We ran GGA-PBEsol on AgAlTe2 (space group #122) and found that its bulk modulus K is 50 GPa.